* Sr₃Mg₉Zn₂ [Immm, No. 71], neutral Mg antisite on the Zn site, 42-atom cell, chemical potentials of the pure elements: r²SCAN+D3(BJ)+SOC (remark: doubtful: it includes the strain energy of another functional's geometry) formation enthalpy 0.21 eV
* ordered In₀.₅Al₀.₅As₀.₃₇₅Sb₀.₆₂₅ [Cm, No. 8], neutral As antisite on the Al site (next to 1 As and 3 Sb), 32-atom cell, chemical potentials of the pure elements: r²SCAN+SOC (remark: doubtful: it includes the strain energy of another functional's geometry) formation enthalpy 1.88 eV
* RuNi₆Zn [P4/mmm, No. 123], neutral Ru-site vacancy, 32-atom cell, chemical potentials of the pure elements: PET-OMat-S (machine-learned potential) formation enthalpy 1.05 eV
* Cs₄AuBr₃ [Cmmm, No. 65], neutral Au-site vacancy, 32-atom cell, chemical potentials of the pure elements: HSE06 formation enthalpy 0.76 eV
* tetragonal CsAgCl₂, neutral Cu at an interstitial site, 32-atom cell, chemical potentials of the pure elements: WC formation enthalpy 3.06 eV
* CrAl [P4/nmm, No. 129], neutral H at an interstitial site, Al-rich environment, 32 atoms per supercell: LDA (remark: doubtful: it includes the strain energy of another functional's geometry) formation enthalpy -0.39 eV
* MgPd₉Cu₂ [P4/mmm, No. 123], neutral Mg antisite on the Pd site (site 1 of 4), 48-atom cell, chemical potentials of the pure elements: PBEsol formation enthalpy -0.74 eV
* Zr2AgS4 [I41/amd], neutral Zr vacancy, 28-atom cell, from the pure elements: r²SCAN formation enthalpy 3.49 eV
* GeSi2 [Pmna], neutral Si vacancy (next to 1 Ge and 3 Si), 24-atom cell, Si-rich: HSE06 (remark: doubtful: it includes the strain energy of another functional's geometry) formation enthalpy 3.16 eV
* K₃AuSe₂ [R3̄c, No. 167], neutral Se antisite on the Au site, 24-atom cell, chemical potentials of the pure elements: AM05 (remark: doubtful: it includes the strain energy of another functional's geometry) formation enthalpy 0.82 eV
* RbSnBi [P63mc], neutral O interstitial, 24-atom cell, from the pure elements: PBEsol formation enthalpy -2.44 eV
* SrZn₂AlSi [I4mm, No. 107], neutral Al-site vacancy, 25-atom cell, chemical potentials of the pure elements: MACE-MPA-0 (machine-learned potential) formation enthalpy 0.98 eV
* BaCu₂GeS₄ [P3₁21, No. 152], neutral S-site vacancy (site 2 of 2), 24-atom cell, chemical potentials of the pure elements: HSE06 (remark: doubtful: it includes the strain energy of another functional's geometry) formation enthalpy 2.02 eV
* SrYZn₂Ga₂ [P3̄m1, No. 164], neutral Ga antisite on the Y site, 24-atom cell, chemical potentials of the pure elements: r²SCAN+SOC formation enthalpy 2.81 eV
* Mg₃Cu₈In [Cm, No. 8], neutral Cu antisite on the Mg site (next to 12 Cu, 1 In and 3 Mg), 36-atom cell, chemical potentials of the pure elements: SevenNet-0 (machine-learned potential) formation enthalpy 0.83 eV
* Hf6ZrN7 [C2/m], neutral Zr-on-Hf antisite (site 3 of 3), 42-atom cell, from the pure elements: r²SCAN formation enthalpy -0.19 eV
* HfGe₅N₈ [R3̄m, No. 166], neutral N-site vacancy (next to 3 Ge and 1 Hf), 28-atom cell, chemical potentials of the pure elements: HSE06 (remark: doubtful: it includes the strain energy of another functional's geometry) formation enthalpy 1.97 eV
* Ti₃C₂O [C2/m, No. 12], neutral Ti-site vacancy (site 2 of 2), 36-atom cell, chemical potentials of the pure elements: MACE-MPA-0 (machine-learned potential) formation enthalpy 4.87 eV
* SnSi₅Ge₆ [P2, No. 3], neutral Sn antisite on the Ge site (next to 4 Si), 24-atom cell, chemical potentials of the pure elements: HSE06 (remark: doubtful: it includes the strain energy of another functional's geometry) formation enthalpy 0.47 eV
* BaAu2Ga2 [P4/nmm], neutral Ga vacancy (5-fold site), 40-atom cell, from the pure elements: PBEsol formation enthalpy 1.06 eV
* Ca2Ir4ZnP3 [P-4m2], neutral Ca interstitial, 30-atom cell, from the pure elements: SevenNet-l3i5 (machine-learned potential) formation enthalpy 2.77 eV
* NaAgO [Cmme, No. 67], neutral interstitial Ag, 24-atom cell, chemical potentials of the pure elements: vdW-DF-cx (remark: doubtful: it includes the strain energy of another functional's geometry) formation enthalpy 2.92 eV
* ordered Hg₀.₅Zn₀.₅Se [P1, No. 1], neutral Zn antisite on the Hg site (site 1 of 2), 32-atom cell, chemical potentials of the pure elements: MS2 (remark: doubtful: it includes the strain energy of another functional's geometry) formation enthalpy -0.85 eV
* double perovskite Ba₂ZnReO₆, neutral Ba-site vacancy, 40-atom cell, chemical potentials of the pure elements: r²SCAN+rVV10 formation enthalpy 5.50 eV